Computed values

HSE06 gives Th2GeN2Te2 (R-3m) a computed bandgap energy of 1.5 eV.
r2SCAN gives YbGa2 (Fd-3m) a density of 8.93 g/cc, a cohesion energy of 3.13 eV per atom and a N(E_F) of 0.717 per eV per atom.
r2SCAN gives K3Lu(BO3)2 (No. 62) a r²SCAN fraction of the positive part of CTE(300 K) compensated by modes with γ_i < 0 of 0.0 % and a thermal expansion coefficient along the axis of lowest expansion at 300 K calculated with r2SCAN of -2.6 ppm/K.
r2SCAN gives beryllium monohydride (BeH) (No. 12) a net magnetization of 0.0 μB per atom.
r2SCAN gives lead(II) squarate (PbC4O4) (No. 123) a density of 4.17 g/cc, a ΔE vs. competing phases of 415 meV atom⁻¹ and a cohesion energy of 5.60 eV per atom.
r2SCAN+rVV10 gives Pb4Bi (R-3m) an atomic volume of 31 Å3/atom.
r2SCAN+rVV10 gives Li2AgAlB4 (No. 166) a density of 3.82 g/cc, a ΔE vs. competing phases of 61 meV atom⁻¹, a cohesion energy of 4.59 eV per atom and a N(E_F) of 0.17 per eV per atom.
HSE06 with spin-orbit coupling predicts that KAg2As (No. 129) has a computed bandgap energy of 1.3 eV.